[PET-OMat-S (machine-learned potential)] Ba₂CaAl₂P₄ (P1̄), Sc substitutional on Ca (ScCa), site fraction 1/4: substitutional energy = -0.2 eV
[r2SCAN+rVV10] CsCl-type TiCo, Li substitutional on Ti (LiTi), site fraction 1/16: substitutional energy = 1.3 eV
[r2SCAN] Cd₂HgSSe₂ (P3m1), (112̄0) facet, film 10.6 angstroms in thickness: ionisation energy = 5.8 eV
[PBEsol+DMFT] Ru₂O₅ (C2/c), F substitutional on O (FO) (site 2 of 3), site fraction 1/20: largest paramagnetic-state d-shell local moment at long times = 0.460 μ_B, largest instantaneous d-shell magnetic moment = 1.709 μ_B
[r2SCAN] Zr₃Mn₃Ge₂Si, slab model of the (101̄0) surface, ca. 11 Å thick, in the ordered crystal's own setting, outermost Ge sites occupied by Ga: work function = 3.7 eV
[vdW-DF3-opt1] SrLa₄Se₅ (I4/mmm), (001) facet, film 15.1 angstroms in thickness: work function = 2.8 eV
[r2SCAN] BaCa2Au2 (Cmc21), neutral Ca vacancy (4-fold site), 30-atom cell, from the pure elements: energy of formation = 1.3 eV
[r2SCAN] Ti₂TaNi (P4/mmm), (110) facet, film 4.2 angstroms in thickness: electronic DOS in a window of about ±0.2 eV centered on the Fermi energy = 1.337 states/eV per atom
[PBEsol] LaCrF₆ (Fm3̄m), (001) facet, film 4.2 angstroms in thickness: largest on-site spin moment = 2.381 μ_B
[r2SCAN] Cd4ZnSTe4 (R3m), Sb substituting for Te (site 1 of 4), 1 in 16: unit-cell parameter a = 4.456 Å, cell length c = 55.33 Å, average distance from the dopant site to its 4 nearest neighbors = 2.758 Å, per-atom volume change ΔV/V_0 = -0.301 %
[PBEsol] AlB2PAs2 (Imm2), (100) surface, 5.3 Å film: surface formation energy = 1.2 J/m2
[DD-RSH-CAM] Cs₂GeF₂BrCl₃ (Fmm2): theoretical bandgap energy = 6.6 eV